infinite-layer CaCuO2 was studied in PBEsol+DMFT, where its largest lasting moment of a d shell in the paramagnet equals 0.233 μB, its largest instantaneous moment of a d shell equals 0.793 μB and its mass enhancement of the quasiparticles equals 2.072.

Within PBEsol+DMFT, PtNi2Cu3 [P-6m2] is found to have a largest lasting moment of a d shell in the paramagnet of 0.349 μB, a largest instantaneous moment of a d shell of 1.027 μB and a mass enhancement of the quasiparticles of 2.093.

Ni3Si2 [R-3m] was studied in PBEsol+DMFT, where its largest lasting moment of a d shell in the paramagnet equals 0.024 μB, its largest instantaneous moment of a d shell equals 0.987 μB and its mass enhancement of the quasiparticles equals 1.211.

Fe6Co2NiPd3 [C2/m] was studied in PBEsol+DMFT, where its largest lasting moment of a d shell in the paramagnet equals 2.389 μB and its largest instantaneous moment of a d shell equals 2.679 μB.